DFT results

[PBEsol] Ga3PAsSb (P3m1), (11-20) surface, 4.1 Å film: E_vac − E_CBM = 3.76 eV